DFT results

Q: What does ωB97M-V//PBE0-D3(BJ) give for the gas-phase reaction GaH3(NHMe2) → GaH3 + HNMe2 (remark: this method missed its lab check)?
A: The bond dissociation enthalpy at 298 K is 102.3 kJ/mol, the Gibbs energy of reaction at 298 K and 1 bar is 60 kJ/mol, the Gibbs energy of reaction at 500 K and 1 bar is 30 kJ/mol and the Gibbs energy of reaction at 700 K and 1 bar is 2 kJ/mol.

Q: What does ωB97M(2)//PBE0-D3(BJ) give for the gas-phase reaction AsH2(NHMe) → AsH + MeNH2 (remark: not checked against measurements; the products need a change of spin)?
A: The activation enthalpy at 298 K (one step) is 191.3 kJ/mol.

Q: What does r2SCAN+rVV10 give for a surface W atom (bonded to H and 10 W, and to C and Ga of the adsorbate; 0.1 Å above the adsorbate-free surface's top heavy atom) beside reacted GaMe3 (split into CH3Ga (on W) and 2 × CH3 (on W)) on bare W(110) (coverage 0.88 per nm²) (remark: other products may be lower)?
A: The bond length W-H is 2.22 Å, the shortest bond length W-W is 2.72 Å, the longest bond length W-W is 3.20 Å, the bond length W-C (to the adsorbate) is 2.46 Å and the bond length W-Ga (to the adsorbate) is 3.06 Å.

Q: What does r2SCAN+rVV10 give for (1-ethyl-1,4-cyclohexadiene)(ethylbenzene)ruthenium adsorbed on amorphous Al2O3 with 7.2 OH per nm² (1.11 nm² cell) (remark: not checked against measurements; one patch of a glass that a learned potential made; the slab has a lower form)?
A: The molecular adsorption energy (negative if bound) is -1.22 eV.

Q: What does r2SCAN-D4/SMD//B3LYP-D4 give for the aqueous MoO2(OH)-OMoO2OH + H2SO4 reaction (Mo–O cleavage, MoO3 cluster model) (explicit solvation by 3 extra waters, 1 molar etchant in preassociated form, bond from metal to entering group formed first) (remark: this method missed its lab check; includes the metal's uptake of water; the metal may hold too few waters; forms with a further bridge, which can be much lower, were left out)?
A: The Gibbs energy of the reactant complex relative to the separated reactants (25 °C) is 2.7 kJ/mol, the Gibbs energy of the first transition state relative to the separated reactants (Mo-O forms, 25 °C) is 30.2 kJ/mol, the Gibbs energy of the intermediate relative to the separated reactants (with the bond whole and a new group other than water on the metal, 25 °C) is -11.2 kJ/mol and the Gibbs energy of the product complex relative to the separated reactants (25 °C) is 30.7 kJ/mol.

Q: What does DD-PBE0 on HSE06 geometries give for C_i in beta-carborundum (3C polytype, charge +1, spin 1/2, about D2 symmetry, nucleus: Si with 4 C at 1.83 to 1.87 Å, 1.83 Å from the atom with the most spin, mean of 4 alike) (remark: the isotropic part lacks core polarization)?
A: The isotropic ²⁹Si hyperfine coupling a is -50.5 MHz and the axial ²⁹Si hyperfine coupling b (A∥ = a + 2b) is -5.13 MHz.

Q: What does r2SCAN + T-matrix and Boltzmann transport give for Au_Si in diamond cubic elemental silicon (charge -1, defect conc. 1E20 cm-3, w/o free-carrier scattering) (remark: this method missed its lab check on dopants that give free carriers; rough, as its electronic state depends on the k-points; sensitive to a small gap between the defect's levels)?
A: The lattice thermal conductivity at 300 K (with only the defect's mass change) is 58.8 W/(m K) and the lattice thermal conductivity at 300 K (with only the defect's force-constant change) is 64.6 W/(m K).

Task: estimate the r²SCAN result for a Ga atom (neighbours O at 1.83, 1.84, 1.86 and 1.87 Å; H at 2.14 Å; nearest metal Ga at 3.20 Å; 2.14 Å from the defect) at interstitial H (charge 0; as H on metal; nearest metals Ga at 2.0 Å, Ga at 2.1 Å, Ga at 2.3 Å, Ga at 2.5 Å and Ga at 3.0 Å) in amorphous gallium-zinc oxide (5:1 Ga:Zn) (remark: a learned potential made the glass; this form is never the stable one in HSE06).
Answer: net s spin on the atom (in its PAW sphere) -0.005 electrons, net p spin on the atom (in its PAW sphere) -0.007 electrons and net d spin on the atom (in its PAW sphere) 0.003 electrons

Task: estimate the r²SCAN result for the (213) twin in C11b-type MoSi2.
Answer: shortest Mo-Mo distance 2.79 Å, shortest Mo-Si distance 2.52 Å and shortest Si-Si distance 2.54 Å

Q: What does RPBE give for Mn at the Σ3 (112)[1-10] symmetric tilt grain boundary in fcc Rh (one solute atom per 0.71 nm²) (remark: only its sign in r2SCAN was checked against measurements)?
A: The Rice-Wang change in the work of separation per solute atom (negative if embrittling) (solute at its most stable site on either fracture surface) is -0.11 eV.

Q: What does a collision-limit estimate on ωB97M-V//PBE0-D3(BJ) give for the gas-phase reaction NI2 → NI + I (remark: not checked against measurements)?
A: The log10 of an upper bound on the high-pressure rate constant in s⁻¹ (200 °C) is 3.0, the log10 of an upper bound on the high-pressure rate constant in s⁻¹ (300 °C) is 5.2 and the log10 of an upper bound on the high-pressure rate constant in s⁻¹ (400 °C) is 6.7.

Task: estimate the ωB97M-V/SMD//B3LYP-D4 result for the second intermediate in the aqueous cleavage of the Si-Ge bond of Si(OSiH3)3-GeH3 (a cluster model of SiGe under its native oxide) by water (3 further explicit waters, in pure water, associative path; at this point: with the bond broken and a new group on the center).
Answer: intrinsic atomic orbital charge on the central Si 1.95 e and intrinsic atomic orbital charge on the leaving Ge -0.31 e

Q: What does transition-state theory on optB88-vdW//r2SCAN+rVV10 give for (cyclopentadienyl)tris(dimethylamido)hafnium adsorbed on a full inhibitor layer of CF3COOH (bound by CF3COOH → C2O2F3* + ½ H2; 6.3 per nm²), less one molecule per cell, on pristine Ru(0001) (supercell area of 1.57 nm²) (remark: not checked against measurements; the adsorbed precursor is ionized, so this holds only at about one per cell; with estimated vibrations)?
A: The Arrhenius activation energy of molecular desorption (250 °C) is 1.03 eV, the log10 of the rate constant of molecular desorption in s⁻¹ (150 °C) is 6.8, the log10 of the rate constant of molecular desorption in s⁻¹ (250 °C) is 9.1 and the log10 of the rate constant of molecular desorption in s⁻¹ (350 °C) is 10.7.

Task: estimate the PBEsol + Boltzmann transport result for MgCu2 (Fd-3m) (remark: the same calculation in r2SCAN missed its lab check).
Answer: electron mean free path at 295 K, as ρλ over the phonon-limited resistivity 18.3 nm and current-weighted electron mean free path at 295 K 20.2 nm

Q: What does ωB97M-V//ωB97X-D3(BJ) give for the gas-phase dissociative ionization e⁻ + Mo(cod)(CO) → Mo(CO) + cod⁺ + 2 e⁻ (cod: 1,5-cyclooctadiene) (remark: not checked against measurements; the double hybrid and the other functionals disagree)?
A: The thermochemical threshold energy at 0 K is 11.21 eV.

Task: estimate the ωB97M-V/SMD//B3LYP-D4 result for the reaction of the OH⁻ ion with GeH2(SiH3)-H (a cluster model of SiGe) in water that breaks the Ge-H bond (3 more waters included explicitly, 1 mol dm⁻³ etchant, proceeds directly with no adduct) (remark: this method missed its lab check; no saddle was found, so a constrained structure stands in for it).
Answer: electronic energy of the first transition state relative to the separated reactants (Ge-O forms and Ge-H breaks) 69.9 kJ/mol

Task: estimate the r2SCAN with spin–orbit coupling result for Ca2MgPt2 (Immm) (remark: not checked against measurements).
Answer: squared Drude plasma energy (along a) 26.1 eV², squared Drude plasma energy (along b) 21.8 eV² and squared Drude plasma energy (along c) 16.1 eV²

Task: estimate the transition-state theory on r2SCAN+rVV10 result for MoCl5 adsorbed on a full inhibitor layer of aniline (bound by aniline + OH* → C6H6N* + H2O; 4.2 per nm²), less one molecule per cell, on a-HfO2 with an OH site density of 6.7 sites/nm² (supercell area of 1.19 nm²) (remark: not checked against measurements; one patch of a glass that a learned potential made; with estimated vibrations).
Answer: Arrhenius activation energy of molecular desorption (400 °C) 1.83 eV, log10 of the prefactor of molecular desorption in s⁻¹ (400 °C) 19.4, log10 of the rate constant of molecular desorption in s⁻¹ (250 °C) 1.8, log10 of the rate constant of molecular desorption in s⁻¹ (400 °C) 5.7 and log10 of the rate constant of molecular desorption in s⁻¹ (550 °C) 8.2

Task: estimate the r²SCAN result for Sn migration by the interstitial mechanism in NiSi (Pnma) (axes b < a < c).
Answer: Bader charge of Sn (in the lowest state) 0.51 e, magnetic moment of Sn (in the lowest state) 0.0 μB, relaxation volume (in the lowest state) 28.5 Å³, shortest Sn-Ni distance (in the lowest state) 2.45 Å and shortest Sn-Si distance (in the lowest state) 2.54 Å

Task: estimate the HISS result for a near-interface Si dangling bond backed by three Si, Si2N2O on Si(001) (1.0 angstroms inside the silicon from interface 2) (remark: one site in one model; the same calculation in HSE06 failed its lab check).
Answer: effective correlation energy U (charge 0) 1.18 eV

Q: What does ωB97X-D3(BJ) give for gaseous SiPh(OMe)3⁺ (doublet, cation of: trimethoxy(phenyl)silane)?
A: The Si-C distance (center to ligand) is 1.897 Å, the Si-O distance (center to ligand) is 1.608 Å, the smallest C-Si-O angle is 103 degrees, the largest C-Si-O angle is 108 degrees, the smallest O-Si-O angle is 110 degrees and the largest O-Si-O angle is 117 degrees.

Task: estimate the CCSD(T)//ωB97X-D3(BJ) result for the loss of Cl⁻ from TiF3Cl on gas-phase electron attachment to leave neutral TiF3 (remark: not checked against measurements; some of this molecule's thresholds have a large triples correction).
Answer: thermochemical threshold energy at 0 K 0.55 eV

Task: estimate the r²SCAN result for O_i in Al3Lu (Pm-3m).
Answer: relaxation volume (216-site supercell) 12.3 Å³, distance from the defect atom to the nearest Al atom 1.84 Å and Bader charge of the O defect atom -1.86 e

Q: What does r²SCAN give for a Zn atom (bonded to 4 O; 3.92 Å from the defect) at an O vacancy (charge +2; the missing O was bonded to 1 In and 3 Zn; nearest metals Zn at 2.0 Å, Zn at 2.1 Å, In at 2.3 Å, Zn at 2.6 Å and In at 3.2 Å) in a-InGaZnO4 (remark: not checked against measurements; a learned potential made the glass; without the cell's charged background, about 0.2 eV higher per unit of positive charge; with the core hole its sign may differ)?
A: The initial-state Zn 1s binding-energy shift (relative to its element's mean in the defect-free film) is 0.47 eV and the initial-state Zn 1s binding-energy shift (relative to the same atom without the defect) is 0.43 eV.